First-principles data

According to r2SCAN, a single Cl atom inserted into amorphous Al60Ti40 (one structural model, energetically preferred site, distances to Ti: 2.42, 2.45, 2.45, 2.50 Å) (remark: a most stable site has a host atom moved to another place, and a lower one may have been missed; a learned potential made the glass) has a vibrational frequency of Cl in the fixed host (lowest of three modes) of 173 cm⁻¹, a vibrational frequency of Cl in the fixed host (middle of three modes) of 227 cm⁻¹ and a vibrational frequency of Cl in the fixed host (highest of three modes) of 288 cm⁻¹. According to r2SCAN, an extra Cl atom in amorphous W64B20N16 (in one cell, at the most stable site, with nearby atoms W 2.43, W 2.43, W 2.44, W 2.54, N 2.72, N 2.76, W 2.84 Å away) (remark: a most stable site has a host atom moved to another place, and a lower one may have been missed; a learned potential made the glass) has a vibrational frequency of Cl in the fixed host (lowest of three modes) of 236 cm⁻¹, a vibrational frequency of Cl in the fixed host (middle of three modes) of 305 cm⁻¹ and a vibrational frequency of Cl in the fixed host (highest of three modes) of 323 cm⁻¹.